DFT results

CaNiIrSi$_{2}$ (space group I$\bar{4}$m2, No. 119), 193Ir Mössbauer spectrum | r²SCAN | quadrupole splitting (Ir): -1.30 mm/s | field gradient Vzz (Ir): -8.40 ×10²¹ V/m² | field gradient's asymmetry (Ir): 0.02
ScMg$_{8}$Pt$_{6}$ (space group R$\bar{3}$, No. 148) | r²SCAN | field gradient Vzz (Pt): 10.6 ×10²¹ V/m² | field gradient's asymmetry (Pt): 0.40
RbCeSeS (space group R3m) | HSE06 | theoretical least direct gap: 3.07 eV
Sr$_{2}$MnPtO$_{6}$ (space group I4/m, No. 87) | r²SCAN+U | log moment slope with log volume: 3.27 | hydrostatic bulk modulus: 132 GPa
Ga$_{7}$Se$_{10}$ (space group R32, No. 155), n-type carriers | r²SCAN+SOC | highest power factor over relaxation time (300 K): 15 ×10¹⁰ W/(m K² s) | highest power factor over relaxation time (600 K): 21 ×10¹⁰ W/(m K² s) | highest power factor over relaxation time (900 K): 23 ×10¹⁰ W/(m K² s)
Cr6Rh5Pt (space group Immm) | r²SCAN | energy above hull: 5 meV/atom
α-alumina, complex of a La substitutional on Al and a Cl substitutional on O | PBE0 | transition level above valence band (+2/+1): 0.96 eV
MnSbO$_{4}$ (space group Cmmm, No. 65) | r²SCAN | Neel temperature: 80 K | mean field temperature: 208 K
Ti2Mn3Si (space group P63/mmc) | r²SCAN | Curie Weiss temperature: -412 K
MoFe5Pt6 (space group Immm) | r²SCAN+SOC | orbital moments (spins along b, Mo): -0.003 μB | orbital moments (spins along c, Mo): -0.052 μB
PuSnBr5 (space group P-1) | r²SCAN+rVV10 | nearest neighbours (Sn–Br): 2.74 Å | nearest neighbours (Pu–Br): 2.88 Å
SrAu (space group Cmcm, No. 63), 197Au Mössbauer spectrum | r²SCAN | quadrupole splitting (Au): 1.41 mm/s | field gradient Vzz (Au): 12.6 ×10²¹ V/m² | field gradient's asymmetry (Au): 0.57
BaLa$_{3}$Ti$_{4}$O$_{12}$ (space group P1, No. 1) | r²SCAN+U | electron effective mass: 2.00 m_e
Zn4P6N12Te (space group I-43m), at 600 K | r²SCAN | frequency below which heat is carried (50%): 57 cm-1 | frequency below which heat is carried (90%): 326 cm-1
CuCr$_{4}$RhSe$_{8}$ (space group F$\bar{4}$3m, No. 216) | r²SCAN | band centre from the Fermi level (filled shells, Cu 3d): -2.05 eV
ZrVCo (space group Imma, No. 74) | r²SCAN+SOC | magnetic anisotropy constant: 0.060 MJ/m³ | magnetic anisotropy energy: 0.017 meV per magnetic atom
Y2Ni9Ga (space group Cmmm) | r²SCAN+SOC | magnetic anisotropy constant: 0.17 MJ/m³ | magnetic anisotropy energy: 0.058 meV per magnetic atom
CaLaY (space group I4mm, No. 107) | r²SCAN | mean Bader basin volume (Ca): 23.2 Å³ | mean Bader basin volume (La): 46.1 Å³ | mean Bader basin volume (Y): 44.1 Å³
AgCuHgGeS$_{4}$ (space group I$\bar{4}$, No. 82) | r²SCAN | field gradient Vzz (Ag): 0.47 ×10²¹ V/m²
NbCoRhPd (space group Pmmm, No. 47) | r²SCAN+SOC | magnetic anisotropy constant: 0.49 MJ/m³ | magnetic anisotropy energy: 0.17 meV per magnetic atom
Li$_{2}$Mg$_{3}$Pt$_{2}$Ga (space group P$\bar{4}$m2, No. 115) | r²SCAN | field gradient Vzz (Li): 0.02 ×10²¹ V/m² | field gradient Vzz (Pt): 5.94 ×10²¹ V/m² | field gradient's asymmetry (Pt): 0.71
ZnInGaO4 (space group R3m), Br on O's site, site 3a at 0 0 0.36 | r²SCAN with HSE06 band edges (remark: further charges may be stable) | transition level above valence band (+1/0): 2.98 eV | transition level below conduction band (+1/0): 0.03 eV
BaZr4(PO4)6 (space group R-3), electrons | r²SCAN+SOC (remark: The electrons are so heavy that they may hop rather than move in bands, which the calculation assumes) | Seebeck coefficient at 300 K (doping 1e+20 per cm³): -318 μV/K | Seebeck coefficient at 300 K (doping 1e+21 per cm³): -123 μV/K
K$_{2}$PtTe$_{2}$ (space group Immm, No. 71), hole-type charge carriers | HSE06+SOC | highest power factor over relaxation time (300 K): 13 ×10¹⁰ W/(m K² s) | highest power factor over relaxation time (600 K): 29 ×10¹⁰ W/(m K² s) | highest power factor over relaxation time (900 K): 54 ×10¹⁰ W/(m K² s)
Cs$_{3}$NaAu$_{2}$As$_{2}$ (space group Pm, No. 6) | r²SCAN+rVV10 | field gradient Vzz (Au): -52.0 ×10²¹ V/m² | field gradient's asymmetry (Au): 0.12
ZrF4 (space group P21/c), Nb on Zr's site | r²SCAN with HSE06 band edges | transition level below conduction band (+1/0): 2.43 eV | transition level below conduction band (0/-1): 0.79 eV
CeCo9Ge4 (space group I4/mcm) | r²SCAN+SOC | orbital moments (spins along c, Ce): -0.308 μB | orbital moments (spins along a, Ce): -0.361 μB
Os$_{2}$B$_{3}$ (space group P6$_{3}$/mmc, No. 194) | r²SCAN | field gradient Vzz (Os): -15.7 ×10²¹ V/m² | field gradient's asymmetry (Os): 0.00 | quadrupole coupling size (Os): 327 MHz | highest NQR line (Os): 164 MHz
rutile tantalum dioxide | r²SCAN | daylight through a 10 nm film: 72 %
Ca$_{2}$CoRuO$_{6}$ (space group P$\bar{1}$, No. 2) | r²SCAN+U | electron mass (along [101]): 0.53 m_e | electron mass (at 4° from [10−1]): 4.6 m_e | electron mass (at 4° from the normal to the ac plane): 22 m_e
Y$_{10}$Os$_{2}$Br$_{15}$ (space group P$\bar{1}$, No. 2) | r²SCAN+rVV10 | field gradient Vzz (Os): 39.9 ×10²¹ V/m² | field gradient's asymmetry (Os): 0.69 | quadrupole coupling size (Os): 829 MHz | highest NQR line (Os): 446 MHz
CsKAu$_{4}$P$_{2}$ (space group I$\bar{4}$m2, No. 119), 197Au Mössbauer spectrum | r²SCAN+rVV10 | quadrupole splitting (Au): -6.39 mm/s | field gradient Vzz (Au): -57.6 ×10²¹ V/m² | field gradient's asymmetry (Au): 0.53